First-principles data

bare (110) face of tungsten, reaction Ru(tmm)(CO)3 → C7H5O3Ru* + H* (by C-H scission; Ru(tmm)(CO)3 = tricarbonyl(trimethylenemethane)ruthenium) at a full inhibitor layer of trimethoxy(propyl)silane (bound by Si(nPr)(OMe)3 → SiC5H13O2* + CH2O* + ½ H2; 2.0 per nm²), 1.48 nm² periodic slab model / r2SCAN+rVV10 (remark: an unconfirmed saddle; the inhibitors move aside, over an unknown barrier) / Bader net atomic charge of the reacting W at the saddle point 0.38 e / Bader net atomic charge of the reacting C at the saddle point -0.36 e / Bader net atomic charge of the reacting H at the saddle point -0.17 e
amorphous indium zinc oxide with an atomic In:Zn ratio of 1:5, In atom (neighbours O at 2.11, 2.11, 2.12, 2.17 and 2.32 Å; nearest metal Zn at 2.89 Å; 2.74 Å from the defect) at interstitial H (charge 0; as H on metal; nearest metals Zn at 1.6 Å, Zn at 1.8 Å, In at 2.7 Å, Zn at 2.9 Å and Zn at 2.9 Å) / r2SCAN (remark: a learned potential made the glass; the structure isn't a minimum in HSE06; this method's Ga and In couplings were 30 to 70% too small in two measured radicals; the isotropic part lacks core polarization; this form is never the stable one in HSE06) / Fermi contact term for ¹¹⁵In -48.8 MHz / ¹¹⁵In HFCC (smallest-magnitude principal component) -47.6 MHz / principal hyperfine parameter A_ii of ¹¹⁵In (second largest in magnitude) -48.4 MHz / principal ¹¹⁵In hyperfine coupling constant of greatest magnitude -50.5 MHz
Sn substituting for Ga, with H added, near the a-Al2O3/a-InGa3Zn2O8 interface, 6.3 Å into the a-InGa3Zn2O8 from interface 1 / HISS (remark: one site in one model; shallow levels aren't counted; includes a wider rearrangement of the stack; its depth differs with its charge) / charge state stable throughout the band gap of amorphous InGa3Zn2O8 2 e
non-crystalline InGaZnO4 formed by cooling at 3 kelvin per picosecond, Ga atom (bonded to 4 O; 2.70 Å from the defect) at interstitial H (charge +1; as a hydroxyl; nearest metals In at 2.6 Å, Zn at 2.6 Å, In at 2.6 Å, Ga at 2.7 Å and Zn at 2.9 Å) / r2SCAN (remark: not checked against measurements; a learned potential made the glass; includes a lasting rearrangement of the glass; without the cell's charged background, about 0.2 eV higher per unit of positive charge; with the core hole its sign may differ) / Ga 1s binding energy shift without final-state effects, relative to the Ga average in the defect-free film -0.07 eV / initial-state gallium 1s core-electron binding energy minus that of the same atom without the defect -0.21 eV
free-standing Hf0.5Zr0.5O2 slab (parent phase: tetragonal P42/nmc, orientation: (110), cation layers: 6), Miller indices referred to a 3.6 × 3.6 × 5.2 Å cell, alternating Hf and Zr planes, 2 HF adsorbed per 26 Å² cell on each surface / one-shot HSE06 on r2SCAN+rVV10 orbitals and geometries (remark: not checked against measurements; it may have no barrier to the lower form; only metastable) / γ_surf (mean of both faces, relative to the crystal and free HF at 0 K) -0.94 J m⁻² / energy above the monoclinic bulk (space group P21/c), with HF referenced to the free molecule at 0 K -129.9 meV per cation / energy of adsorption on the initially bare film, per HF (negative when energetically favoured) -2.251 eV
layer of NO adsorbed on the nickel/silicon-terminated (010) face of NiSi (indexed with b < a < c), periodic surface cell of 1.16 square nanometres / rev-vdW-DF2 / work function at an adsorbate density of 0.9 nm⁻² 5.23 eV / average net Bader charge on each adsorbate at 0.9 nm^-2 -1.86 e / work function at an adsorbate density of 3.5 nm⁻² 5.72 eV / average net Bader charge on each adsorbate at 3.5 nm^-2 -1.85 e / work function at an adsorbate density of 4.3 nm⁻² 5.90 eV / average net Bader charge on each adsorbate at 4.3 nm^-2 -1.89 e
individual Al adatom on monolayer graphene / r2SCAN+rVV10 / shortest distance to an C atom at the transition state of the lowest-barrier hop 2.30 angstrom / adatom height at the transition state of the easiest hop, relative to the clean surface's outermost atom 2.16 angstrom / net atomic charge from Bader analysis at the saddle of the easiest hop 0.83 e / adatom local spin magnetic moment, magnitude, by Hirshfeld analysis at the saddle of the minimum-barrier hop 0.00 Bohr magnetons
freestanding (100)-oriented ZrO2 thin film 6 cation layers thick, cut from the ferroelectric orthorhombic Pca2_1 phase, polar axis [001], 2 added O (peroxo) per side per 26 Å² cell / HSE06 on r2SCAN+rVV10 geometries (remark: not checked against measurements) / γ_surf (mean of both faces, relative to the crystal and free O2 at 0 K) 2.01 J m⁻² / energy above the monoclinic bulk (space group P21/c), with O2 referenced to the free molecule at 0 K 599.8 meV per cation / bulk energy of the parent phase with respect to monoclinic P21/c bulk 62.7 meV per cation / oxygen adsorption energy E_ads per adatom in the peroxo configuration, with respect to the clean film and O2 (exothermic if negative) 0.508 eV / absolute electrostatic potential energy difference between the vacuum regions on either side of the slab 0.00 eV / ΔIP vs. bare film (bulk VBM reference, mean of both surfaces) 1.34 eV
CoSi2 in Fm-3m, interstitial Zn / PBEsol (remark: not checked against measurements) / formation energy relative to the most stable Zn site in the extreme Co-rich limit, where a native defect has zero formation energy 0.66 eV / formation energy relative to the most stable Zn site in the extreme Si-rich limit, where a native defect has zero formation energy 1.25 eV / defect formation energy relative to the lowest-energy Zn site, with chemical potentials halfway between their extremes 0.82 eV
germanium–osmium neutral-atom pair in isolation, different orbitals for different spins, lowest state found / scalar-relativistic r2SCAN / S² expectation value at an internuclear distance of 0.35 Å 2.00 / S² expectation value at an internuclear distance of 0.4 Å 2.00 / S² expectation value at an internuclear distance of 0.45 Å 2.00 / S² expectation value at an internuclear distance of 0.5 Å 0.00 / S² expectation value at an internuclear distance of 0.6 Å 0.00 / S² expectation value at an internuclear distance of 0.7 Å 0.00
an isolated pair of neutral Br and W atoms, lowest electronic state found, relative to the separate atoms / scalar-relativistic r2SCAN (remark: not checked against measurements; lacks spin-orbit coupling, which matters here) / potential energy of interaction with the atoms 1.8 Å apart 2.897 eV / potential energy of interaction with the atoms 2 Å apart -1.593 eV / potential energy of interaction with the atoms 2.2 Å apart -3.300 eV
the reaction Mo(C2H5)Cl3* → MoCl3* + C2H5* on Mo(110) / harmonic transition-state theory on optB88-vdW//rev-vdW-DF2 (remark: the same calculation in rev-vdW-DF2 missed its lab check on barriers; a bond is so stretched that an adsorbate may be little more than its pieces; only an estimate, as no saddle converged) / log10 of the rate constant of the forward reaction in s⁻¹ at 200 °C 10.1 / log10 of the rate constant of the forward reaction in s⁻¹ at 300 °C 10.7 / log10 of the rate constant of the forward reaction in s⁻¹ at 400 °C 11.1
interstitially incorporated O2 molecule in amorphous indium-zinc oxide (In:Zn molar ratio of 1:2), charge -2, as a peroxide ion, with O bonded to Zn at 2.04 Å, Zn at 2.05 Å, Zn at 2.39 Å, and O bonded to In at 2.17 Å, In at 2.34 Å / r2SCAN (remark: a learned potential made the glass; in a larger cell the conduction band may take its electrons) / d_O–O 1.483 angstrom / maximum harmonic wavenumber ν̃_max of the defect atoms, host held fixed 878 1/cm / mean q_Bader of that O -0.71 e
non-crystalline In–Ga–Zn oxide with [In]:[Ga]:[Zn] = 2:1:1, O atom (of a hydroxyl; neighbours Zn at 2.01 Å (which has 4 O), In at 2.29 Å (6 O), In at 2.40 Å (5 O); H at 0.993 Å; 0.99 Å from the defect) at interstitial H (charge +1; as a hydroxyl; nearest metals Zn at 2.3 Å, Zn at 2.3 Å, In at 2.6 Å, Ga at 2.8 Å and In at 3.0 Å) / HSE06 on r2SCAN geometries (remark: such values missed their lab check; a learned potential made the glass) / ¹⁷O C_Q -4.34 MHz / quadrupolar asymmetry parameter η_Q 0.39
Ru(0001)/a-SiO2/Ru(0001) stack with 1.1 extra O atoms per nm², O atom (bonded to 1 Si at 1.64 Å and 2 Ru at 2.17 to 2.24 Å; 1.7 Å into the amorphous SiO2 from the electrode's outer plane) in a stack / r2SCAN ΔSCF (remark: atoms' shifts narrowly missed their lab check; one small model of the interface; the oxide's binding energies are probably too high) / Fermi-level-referenced O 1s binding energy (calibrated with one measured line) 530.48 eV
(0001) surface of fluorinated α-Al2O3, 15.3 F atoms/nm², ligand transfer F* + NbCl5 → Cl* + NbFCl4, which hands Cl to a top Al atom (originally bonded to 3 O and 3 F), in-plane supercell area: 1.37 nm2 / HSE06-D3(BJ)//r2SCAN+rVV10 (remark: r2SCAN+rVV10 missed its lab check on barriers; a surface atom is also pulled from its site; the products lie above the transition state; the saddle covers only part of the step) / E_a from the adsorbed state 2.09 eV / transition state energy with respect to the separated reactants 1.53 eV